orthorhombic copper gallium germanide Cu12Ga3Ge (Fmm2) | DFT (r2SCAN) | lattice constant a 8.369 Å | lattice constant b 10.36 Å | lattice constant c 9.013 Å | density 8.877 g/cm³ | mean distance to the nearest neighbour 2.564 Å | shortest distance from Ga to its first shell of neighbours 2.562 Å